Computed values

| Compound | Symmetry | System | Method | Remark | Result |
|---|---|---|---|---|---|
| Ba2BiTaO6 | P4/mmm | - | GGA-PBE | - | density of states within about 0.2 eV of the Fermi energy 0.088 states/eV per atom |
| CuBa2Se3 | P-6 | - | PW91 | - | density of states within about 0.2 eV of the Fermi energy 0.910 states/eV per atom; spin polarization around the Fermi energy -11.27 %; largest atomic spin magnetic moment 0.163 Bohr magnetons |
| CdAu3 | Fm-3m | - | TPSS | - | density of states within about 0.2 eV of the Fermi energy 0.278 states/eV per atom; Fermi velocity averaged over the Fermi surface 13.97 10⁵ m/s |
| NaCl-type TbN | - | - | WC | doubtful | density of states within about 0.2 eV of the Fermi energy 0.819 states/eV per atom; spin polarization around the Fermi energy -82.08 % |
| B2 RuAl | Pm-3m | -1.5% uniaxial strain along [001] | GGA-PBEsol | - | density of states within about 0.2 eV of the Fermi energy 0.763 states/eV per atom; Fermi velocity averaged over the Fermi surface 5.730 10⁵ m/s; ΔE vs. the undeformed cell 2.352 meV atom⁻¹; uniaxial stress σ (positive in tension) -3.751 GPa |
| LiInO | P4/mmm | at 5 GPa | LDA | - | density of states within about 0.2 eV of the Fermi energy 0.134 states/eV per atom |
| Ga2MoSc | Pmm2 | - | GGA-PBE | - | density of states within about 0.2 eV of the Fermi energy 0.696 states/eV per atom; Fermi velocity averaged over the Fermi surface 3.152 10⁵ m/s |
| ordered Cu3Sn0.5Si0.5 | Pmm2 | uniaxial strain ∥ [010]: +2.4%, transverse dimensions constant | GGA-PBEsol | - | density of states within about 0.2 eV of the Fermi energy 0.245 states/eV per atom; ΔE vs. the undeformed cell 3.206 meV atom⁻¹; uniaxial stress σ (positive in tension) 3.607 GPa |
| ordered Sr0.5Ca0.5Cd2Bi2 | P2/m | -1.5% (001) biaxial strain | PBE+D3(BJ) | doubtful: the average over energy may be far from the value at the Fermi level itself, and can even change the other way | density of states within about 0.2 eV of the Fermi energy 0.057 states/eV per atom |
| VWN2 | Pmm2 | fixed NbVN2 cell | r²SCAN | - | density of states within about 0.2 eV of the Fermi energy 0.506 states/eV per atom; Fermi velocity averaged over the Fermi surface 3.789 10⁵ m/s |
| VTa4N5 | P-6m2 | - | GGA-PBEsol | - | density of states within about 0.2 eV of the Fermi energy 0.059 states/eV per atom |
| Ga3Au3Hf2 | Amm2 | uniaxial [001] strain of -1.6% | GGA-PBEsol | - | density of states within about 0.2 eV of the Fermi energy 0.503 states/eV per atom; ΔE vs. the undeformed cell 1.536 meV atom⁻¹; uniaxial stress σ (positive in tension) -1.702 GPa |
| Ni3CoGe4 | Pm | -2.4% (001) biaxial strain | GGA-PBEsol | - | density of states within about 0.2 eV of the Fermi energy 0.326 states/eV per atom; ΔE vs. the undeformed cell 12.06 meV atom⁻¹; mean biaxial stress (tension positive) -6.310 GPa |
| Ni2Pd3CoSi3 | I-4m2 | - | LDA | - | density of states within about 0.2 eV of the Fermi energy 0.668 states/eV per atom |
| SnMoSe4 | P-6m2 | - | PBE+D3(BJ) | - | density of states within about 0.2 eV of the Fermi energy 0.298 states/eV per atom; ħω_p (directional average) 1.815 eV; in-plane Drude plasma frequency 2.123 eV; intraband plasma frequency ωp (E ∥ c) 0.929 eV; mean ρ0 × λ over crystal directions 45.97 10⁻¹⁶ Ω m²; ρ0λ within the basal plane 33.48 10⁻¹⁶ Ω m² |
| L12 Pd3Sc | Pm-3m | - | r²SCAN | - | density of states within about 0.2 eV of the Fermi energy 0.644 states/eV per atom; Fermi velocity averaged over the Fermi surface 3.846 10⁵ m/s; Hill shear modulus 65.17 GPa; modulus of elasticity (Hill average) 172.2 GPa; C11 215.7 GPa; C12 133.5 GPa |
| BaNa4CS | P-6m2 | - | PBEsol+SOC | - | density of states within about 0.2 eV of the Fermi energy 0.312 states/eV per atom |
| TiMoSi4 | F222 | - | r²SCAN | - | density of states within about 0.2 eV of the Fermi energy 0.314 states/eV per atom |
| CsCl-type CoFe | - | - | GGA-PBEsol | - | density of states within about 0.2 eV of the Fermi energy 0.622 states/eV per atom; Fermi velocity averaged over the Fermi surface 4.324 10⁵ m/s; spin polarization around the Fermi energy -52.70 %; Hill shear modulus 107.8 GPa; modulus of elasticity (Hill average) 278.8 GPa; C11 311.1 GPa |
| ZrN | P6_3/mmc | uniaxial [11-20] strain of -1.5% | GGA-PBEsol | - | density of states within about 0.2 eV of the Fermi energy 0.264 states/eV per atom |
| Pb2SnTiS6 | Pmm2 | - | LDA | - | density of states within about 0.2 eV of the Fermi energy 0.129 states/eV per atom |
| PbGe3 | P3m1 | - | LDA | - | density of states within about 0.2 eV of the Fermi energy 0.173 states/eV per atom; Hill shear modulus 34.02 GPa; modulus of elasticity (Hill average) 85.13 GPa; C11 103.7 GPa; C12 37.25 GPa; C13 27.75 GPa |
| D019 V3Sn | P63/mmc | - | r²SCAN | - | density of states within about 0.2 eV of the Fermi energy 1.162 states/eV per atom |
| L12 Co3Ti | Pm-3m | - | SCAN | doubtful | density of states within about 0.2 eV of the Fermi energy 0.474 states/eV per atom; Fermi velocity averaged over the Fermi surface 3.247 10⁵ m/s; spin polarization around the Fermi energy -87.94 %; largest atomic spin magnetic moment 1.283 Bohr magnetons |